Calculated properties

r2SCAN+rVV10 gives a surface O atom (bonded to H and 2 Al, and to Hf of the adsorbate; donating an H bond to O; 1.3 Å below the adsorbate-free surface's top heavy atom) beside intact adsorbed HfBr4 on am-Al2O3 with a surface OH concentration of 7.2 per nm² (coverage 0.90 × 10¹⁴ cm⁻²) (remark: one small patch, and a learned potential made the glass; the surface is metastable, as it has a lower form; a bond of the surface opens) a bond length O-H of 1.00 Å, a shortest bond length O-Al of 1.88 Å, a longest bond length O-Al of 1.92 Å, a bond length O-Hf (to the adsorbate) of 2.38 Å and a hydrogen-bond length from H to its acceptor (donated to O) of 1.76 Å. r2SCAN+rVV10 gives a surface O atom (bonded to H and Hf, and to Al of the adsorbate; donating an H bond to O; 0.1 Å below the adsorbate-free surface's top heavy atom) beside intact adsorbed AlMe3 on am-HfO2 with a surface OH concentration of 6.7 per nm² (coverage 0.84 × 10¹⁴ cm⁻²) (remark: one small patch, and a learned potential made the glass; a bond of the surface opens) a bond length O-H of 1.01 Å, a bond length O-Hf of 2.07 Å, a bond length O-Al (to the adsorbate) of 1.81 Å and a hydrogen-bond length from H to its acceptor (donated to O) of 1.54 Å. r2SCAN+rVV10 predicts that a surface O atom (bonded to H and Si, and to Zr of the adsorbate; 0.1 Å above the adsorbate-free surface's top heavy atom) beside the adsorbed product of the step O-H* + Zr(NEtMe)4 → O-Zr(NEtMe)3* + HNEtMe on (101) face of alpha-cristobalite SiO2 carrying 4.9 hydroxyls per square nanometre as single silanols (coverage 0.61 × 10¹⁴ cm⁻²) (remark: the product may have lower forms) has a bond length O-H of 0.96 Å, a bond length O-Si of 1.65 Å and a bond length O-Zr (to the adsorbate) of 2.55 Å.